RPBE on rescaled r²SCAN geometries run on Mo (Im-3m), free-standing 1.1 nm thick (100) film, 7 atomic layers, with 10.1 F atoms/nm² adsorbed in an ordered layer on the top face (remark: not checked against measurements) finished: adsorption energy per F atom (against ½ F2, negative if bound, without zero-point energy) = -4.02 eV